Simulation summary

Task: estimate the GGA-PBEsol result for Au2CdSiSeS2Te (space group Cm) (remark: doubtful: it relaxed to a cell whose proportions differ from the given one's by over 8%).
Answer: S-wave velocity of the polycrystalline material 1.431 km/s and Debye temperature ΘD from the average sound velocity 167.3 K